DFT results

1. ZrUBaCsO6 in P-42_1m: DFT-r2SCAN magnetic moment per atom 0.00 μB per atom
2. Mg3Sb2 in P-4m2: BEEF-vdW formation energy per atom -0.35 eV atom⁻¹ [measured: Mg3Sb2 (P-3m1): formation enthalpy -68 kcal/mol]
3. Cu2Ir13Hf5 in P4/mmm: DFT-PBE calculated bandgap energy 0.00 eV
4. Sr5Mn5O13 in P4/m: r²SCAN+U formation energy per atom -2.59 eV atom⁻¹
5. Li2FeSiO4 in Pmn21: r²SCAN+U formation energy per atom -2.49 eV atom⁻¹
6. Ga4PtIrLi in P4/mmm: DFT-r2SCAN volume per atom 15.3 Å^3/atom
7. AlLiSeBr2 in C222_1, gap: HSE06, wavelength: 589, thickness: 500: an independent-particle absorption spectrum (r²SCAN, shifted to HSE06's gap) calculated optical absorption edge minus bandgap 0.12 eV, polarization anisotropy of the absorption onset 0.21 eV, abs. coeff. (589 nm) 0.00 per μm, theoretical maximum solar cell efficiency for a film 500 nm thick 0.0 %, index of refraction n for 589 nm light 1.91, 589 nm birefringence 0.007
8. SnK2Br6 in P2_1: DFT-HSE06 calculated bandgap energy 2.81 eV